Relaxed structures from a DFT study of NiCp2 adsorbed on bare cubic TaN(100), distorted

They can include metastable forms and reference structures, such as a clean host or a free molecule. Learned potentials proposed many of the starting structures, and made any amorphous part.

A slab (48 N and 48 Ta atoms), relaxed in vdW-DF2 with the first 32 atoms held:
96
Lattice="12.7711 0 0 0 12.7711 0 0 0 26.7592" pbc="T T F"
N 0 0 5.146
N 3.193 0 5.146
N 6.385 0 5.146
N 9.578 0 5.146
Ta 1.596 1.596 5.146
Ta 4.789 1.596 5.146
Ta 7.981 1.596 5.146
Ta 11.175 1.596 5.146
N 0 3.193 5.146
N 3.193 3.193 5.146
N 6.385 3.193 5.146
N 9.578 3.193 5.146
Ta 1.596 4.789 5.146
Ta 4.789 4.789 5.146
Ta 7.981 4.789 5.146
Ta 11.175 4.789 5.146
N 0 6.385 5.146
N 3.193 6.385 5.146
N 6.385 6.385 5.146
N 9.578 6.385 5.146
Ta 1.596 7.981 5.146
Ta 4.789 7.981 5.146
Ta 7.981 7.981 5.146
Ta 11.175 7.981 5.146
N 0 9.578 5.146
N 3.193 9.578 5.146
N 6.385 9.578 5.146
N 9.578 9.578 5.146
Ta 1.596 11.175 5.146
Ta 4.789 11.175 5.146
Ta 7.981 11.175 5.146
Ta 11.175 11.175 5.146
N 11.114 1.389 7.323
N 8.047 1.803 7.324
Ta 3.262 3.328 7.333
N 8.035 4.621 7.33
N 11.126 4.959 7.331
Ta 3.127 6.252 7.335
N 11.114 7.777 7.324
N 8.044 8.19 7.323
Ta 3.269 9.704 7.331
N 8.034 11.007 7.331
N 11.126 11.343 7.33
Ta 3.12 12.646 7.333
Ta 6.57 0.032 7.406
Ta 9.338 0.014 7.378
N 4.737 1.502 7.354
N 1.65 1.7 7.354
Ta 9.822 3.18 7.377
Ta 12.588 3.162 7.407
N 1.502 4.633 7.385
N 4.887 4.947 7.387
Ta 6.571 6.417 7.408
Ta 9.338 6.4 7.379
N 4.74 7.88 7.355
N 1.651 8.078 7.354
Ta 12.59 9.547 7.407
Ta 9.821 9.565 7.377
N 1.511 11.011 7.386
N 4.877 11.339 7.389
Ta 6.34 3.208 7.511
Ta 0.049 6.373 7.511
Ta 6.336 9.595 7.509
Ta 0.052 12.757 7.509
Ta 1.455 1.44 9.543
Ta 11.328 1.468 9.547
Ta 7.832 1.728 9.548
Ta 4.933 1.756 9.542
Ta 1.455 7.824 9.545
Ta 11.328 7.852 9.548
Ta 4.934 8.139 9.543
Ta 7.834 8.11 9.546
Ta 11.321 11.276 9.549
N 3.162 -0.001 9.602
N 3.226 3.197 9.601
N 9.59 3.197 9.591
Ta 4.938 4.654 9.577
Ta 7.841 4.691 9.551
Ta 1.454 4.927 9.574
Ta 11.32 4.891 9.552
N 3.165 6.384 9.602
N 9.571 6.383 9.593
N 3.228 9.582 9.602
N 9.59 9.584 9.59
Ta 4.938 11.038 9.576
Ta 7.838 11.074 9.551
Ta 1.453 11.313 9.574
N 9.571 12.767 9.589
N 6.351 0.018 9.79
N 0.038 3.177 9.79
N 6.351 6.403 9.793
N 0.039 9.561 9.79
N 6.407 3.203 10.295
N 12.754 6.377 10.298
N 6.407 9.586 10.296
N 12.754 12.763 10.296
